At the vdW-DF3-opt2 level, KAs4O6I [#191] shows a net magnetic moment μ of 0.0 μB per atom.
According to DFT-r2SCAN, lutetium sulfide [#62] has a net magnetic moment μ of 0.0 μB per atom.
At the DFT-r2SCAN level, CaTc4Al8 [I4/mmm] shows a net magnetic moment μ of 0.0 μB per atom.
At the DFT-r2SCAN level, KNaSc2O4 [R-3m] shows a net magnetic moment μ of 0.0 μB per atom.
According to DFT-r2SCAN, CaAgSF [#72] has a net magnetic moment μ of 0.0 μB per atom.
According to DFT-r2SCAN, Ba2ZnSb2 [Ibam] has a net magnetic moment μ of 0.0 μB per atom.
According to DFT-r2SCAN, PaOsSi3 [#107] has a net magnetic moment μ of 0.0 μB per atom.
According to DFT-r2SCAN, Ti5(CN2)N5 [#47] has a net magnetic moment μ of 0.0 μB per atom.
At the DFT-r2SCAN level, L12 Nb3Si shows a net magnetic moment μ of 0.0 μB per atom.
According to r2SCAN+rVV10, LiZr2Te3 [#194] has a net magnetic moment μ of 0.0 μB per atom.
According to DFT-PBEsol, NaLuO2 [#164] has a net magnetic moment μ of 0.0 μB per atom.
According to DFT-r2SCAN, K2NaLu3O6 [#12] has a net magnetic moment μ of 0.0 μB per atom.
According to DFT-r2SCAN, K2Li4O3 [#139] has a net magnetic moment μ of 0.0 μB per atom.
According to DFT-r2SCAN, Rh3In3Sn4 [#229] has a net magnetic moment μ of 0.0 μB per atom.
According to DFT-r2SCAN, GdCu [#63] has a net magnetic moment μ of 0.0 μB per atom.
At the r2SCAN+rVV10 level, Hg3Te2Br2 [#199] shows a net magnetic moment μ of 0.0 μB per atom.
At the r2SCAN+rVV10 level, Zr2PbP [#166] shows a net magnetic moment μ of 0.0 μB per atom.
According to DFT-r2SCAN, TiMoRu2As2 [#11] has a net magnetic moment μ of 0.1 μB per atom.
According to vdW-DF-cx, Be4TeSe3 [#215] has a net magnetic moment μ of 0.0 μB per atom.
According to DFT-r2SCAN, Li4In2O5 [#65] has a net magnetic moment μ of 0.0 μB per atom.
According to DFT-r2SCAN, β-Li2SO4 [P21/c] has a net magnetic moment μ of 0.0 μB per atom.
At the DFT-r2SCAN level, Ti2CuGa5 [#123] shows a net magnetic moment μ of 0.0 μB per atom.
At the DFT-r2SCAN level, Zr2AsP3 [P4/nmm] shows a net magnetic moment μ of 0.0 μB per atom.
At the DFT (LDA) level, CsBaInTe3 [#11] shows a net magnetic moment μ of 0.0 μB per atom.